compound & system & method & remark & result \\
\hline
SiH2Cl/NiSi2(111) (Si termination, CH2CHCH2 precoverage 5.2 nm⁻²) & surface cell area 1.15 nm² & optB88-vdW//rev-vdW-DF2 & the same calculation in rev-vdW-DF2 missed its lab check on clean surfaces; the surface itself rearranges; the layer has a lower arrangement that the search missed; the search may have missed a lower arrangement of the layer & formation energy (against SiH4(g), HCl(g) and H2(g)) -1.12 eV; change in adsorption energy from the clean surface (positive if weaker) 0.47 eV \\
SiHCl2 adsorbed on Si-terminated PtSi(011) (axes b < a < c) precovered with 3.8 CH3 per nm² & surface cell area 1.58 nm² & optB88-vdW//rev-vdW-DF2 & the same calculation in rev-vdW-DF2 missed its lab check on clean surfaces & formation energy (against HCl(g), SiH4(g) and H2(g)) -2.78 eV; change in adsorption energy from the clean surface (positive if weaker) -0.06 eV \\
near-interface Al_In in an a-Al2O3/a-In3GaZn2O8 stack & 3.1 Å into the amorphous In3GaZn2O8 from interface 1, at a site bonded to 4 O, Fermi level at the VBM of amorphous In3GaZn2O8, against fcc Al and tetragonal In & DFT-HSE06 & one site in one model; includes a wider rearrangement of the stack; a hybrid's energy for a metal is a doubtful reference; not checked against measurements & formation energy (charge 0) -3.65 eV \\
SiH3SiH2 adsorbed on Ru/Si-terminated CsCl-type RuSi(110) precovered with 8.2 Si per nm² & 0.97 nm² cell & RPBE//rev-vdW-DF2 & the same calculation in rev-vdW-DF2 missed its lab check on clean surfaces; the surface itself rearranges; an adsorbed state may be short-lived & formation energy (against SiH4(g) and H2(g)) -0.13 eV \\
RhCl/RhSi(011) (MnP-type, b < a < c setting, Si-terminated) with 7.6 Cl/nm² preadsorbed & surface cell area 1.58 nm² & rev-vdW-DF2 & this method missed its lab check on clean surfaces; the surface itself rearranges; the layer rearranges into a higher form than its reference, and a lower one may exist & formation energy (against Rh(s), HCl(g) and H2(g)) 0.22 eV \\
MoP(PF3)4 on β-Mo2N(001) with both Mo and N atoms in the terminating layer & - & RPBE//rev-vdW-DF2 & the same calculation in rev-vdW-DF2 missed its lab check; a pose with a barely broken bond is lower; some starts fell apart, so it may be short-lived & formation energy (against Mo(s), HF(g), PH3(g) and H2(g)) -6.80 eV \\
AlH(CH3)2Cl adsorbed on the Al-terminated Ni2Al3(10-11) surface & - & optB88-vdW//rev-vdW-DF2 & the same calculation in rev-vdW-DF2 missed its lab check & formation energy (against Al(s), CH4(g), HCl(g) and H2(g)) -2.29 eV \\
H interstitial near the amorphous Y2O3/amorphous SiO2 interface & depth of 1.3 Å in amorphous SiO2 from interface 1, 1 O neighbor(s) in charge state +1, 1 Si neighbor(s) in charge state -1, E_F = E_VBM of a-Y2O3, referenced to molecular H2 & DFT-HSE06 & one site in one model; not checked against measurements & formation energy (charge +1) -3.06 eV; formation energy (charge 0) 2.51 eV \\
COOH adsorbed on Ru(10-15) precovered with 1.2 chd per nm² & 1.69 nm² cell, chd: 1,3-cyclohexadiene & r2SCAN+rVV10//rev-vdW-DF2 & the same calculation in rev-vdW-DF2 missed its lab check on clean surfaces & formation energy (against H2O(g), CH4(g) and H2(g)) 0.93 eV \\
HfH(NH)F on Hf/N-terminated HfN(100) & - & optB88-vdW//rev-vdW-DF2 & the same calculation in rev-vdW-DF2 missed its lab check & formation energy (against Hf(s), HF(g), NH3(g) and H2(g)) -4.37 eV \\
Mo(CH3C(CH2)(CH3)N)((CH3)3CN)(N(CH3)2)2 adsorbed on Si-terminated Mo5Si3(110) & - & RPBE//rev-vdW-DF2 & the same calculation in rev-vdW-DF2 missed its lab check & formation energy (against Mo(s), CH4(g), NH3(g) and H2(g)) 14.84 eV \\
Al(C2H5)I on aluminum-terminated D0₂₃-structured ZrAl3(110) & - & rev-vdW-DF2 & this method missed its lab check; some starts fell apart, so it may be short-lived & formation energy (against Al(s), CH4(g), HI(g) and H2(g)) -1.00 eV \\
O vacancy near the interface of an Al2O3 and SiO2 bilayer on Si(001), Al2O3 outermost & 0.9 Å into the amorphous SiO2 from interface 4, the lower (001) face of Si against SiO2, at a site bonded to 2 Si, Fermi level at the VBM of Si, against O2 molecules & HISS & one site in one model; includes a wider rearrangement of the stack; not converged with the cell's size; not checked against measurements & formation energy (charge +1) 7.13 eV \\
Ga at the As site near the GaAs(110) interface with HfO2 on top & 3.1 Å into the GaAs from interface 1, the upper (110) face of GaAs against HfO2, at a site bonded to 4 Ga, Fermi level at the VBM of GaAs, against α-Ga and grey As & HISS & one site in one model; a hybrid's energy for a metal is a doubtful reference; not checked against measurements & formation energy (charge +1) 2.07 eV; formation energy (charge 0) 2.32 eV; formation energy (charge -1) 3.36 eV; formation energy (charge -2) 4.11 eV \\
RuCl(CO)2 on Al/Ru-terminated RuAl(110) & - & RPBE//rev-vdW-DF2 & the same calculation in rev-vdW-DF2 missed its lab check & formation energy (against Ru(s), CH4(g), H2O(g), HCl(g) and H2(g)) 2.52 eV \\
interstitial O in amorphous Ga-Zn-O with an Ga/Zn atomic ratio of 2/1 & at a site where it rests at charge 0 as a peroxide ion, with O bonded to Ga at 1.90 Å, and O bonded to Zn at 2.05 Å, Zn at 2.08 Å, Ga at 2.19 Å, Fermi level at the conduction band minimum, against ½O2 & DFT-HSE06 & a learned potential made the glass; not checked against measurements, and a related check on crystals missed; a single hole may be bound too weakly; one site in one model; includes a lasting rearrangement of the glass & formation energy (charge -1) -0.15 eV \\
self-trapped holes (a peroxide at charge +2) in amorphous Ga-Zn oxide (Ga:Zn = 1:1) & within a few angstroms of one oxygen site at the valence band top, originally bonded to gallium at 1.85 Å and zinc at 1.92 and 2.04 Å, Fermi level at the conduction band bottom, relative to the film without the defect & DFT-r2SCAN & a learned potential made the glass; not checked against measurements, and a related check on crystals missed; one site in one model & formation energy (charge +2) 3.67 eV \\
an O vacancy near the interface of HfO2/SiO2 on Si(110) & 1.9 Å into the amorphous SiO2 from interface 1, the upper (110) face of Si against SiO2, at a site bonded to 2 Si, Fermi level at the VBM of Si, against O2 molecules & HISS & one site in one model; not checked against measurements & formation energy (charge 0) 5.24 eV \\
NH2 adsorbed on the mixed aluminum/nickel-terminated (110) face of NiAl already covered with 6.4 NH species per square nanometer & surface cell area 0.94 nm² & RPBE//rev-vdW-DF2 & the same calculation in rev-vdW-DF2 missed its lab check on clean surfaces & formation energy (against NH3(g) and H2(g)) 0.11 eV; change in adsorption energy from the clean surface (positive if weaker) 0.09 eV \\
CHC(CF3)O(ads) on Rh(100) & - & optB88-vdW//rev-vdW-DF2 & the same calculation in rev-vdW-DF2 missed its lab check & formation energy (against CH4(g), H2O(g), HF(g) and H2(g)) 4.08 eV \\
interstitial O2 molecule in 1:3:2 amorphous In-Ga-Zn oxide (ratio In:Ga:Zn) & adjacent to a void, where the charge 0 state is a triplet O2 molecule with no metal bound to either O, Fermi energy at the conduction band edge, relative to gaseous O2 & DFT-r2SCAN & a learned potential made the glass; not checked against measurements, and a related check on crystals missed; without dispersion; one site in one model & formation energy (charge -1) -0.18 eV \\
Al(hfac)I adsorbed on Al/Cu-terminated θ-CuAl2(101) & hfac: hexafluoroacetylacetonate & RPBE//rev-vdW-DF2 & the same calculation in rev-vdW-DF2 missed its lab check & formation energy (against Al(s), HI(g), H2O(g), CH4(g), HF(g) and H2(g)) 8.70 eV \\
iPr-amd adsorbed on Al/Cu-terminated η2-CuAl(001) (axes b < c < a) & iPr-amd: N,N'-diisopropylacetamidinate & RPBE//rev-vdW-DF2 & the same calculation in rev-vdW-DF2 missed its lab check & formation energy (against CH4(g), NH3(g) and H2(g)) 7.56 eV \\
Al vacancy near the heterointerface of Al0.5Ga0.5N grown pseudomorphically on GaN(0001) & 1.6 Å into the Al0.5Ga0.5N from interface 1, the Ga face, (0001), of GaN against Al0.5Ga0.5N, at a site bonded to 4 N, Fermi level at the VBM of GaN, against fcc Al & HISS & one site in one model; a hybrid's energy for a metal is a doubtful reference; not checked against measurements & formation energy (charge 0) 9.99 eV; formation energy (charge -1) 11.65 eV; formation energy (charge -2) 13.83 eV; formation energy (charge -3) 16.45 eV \\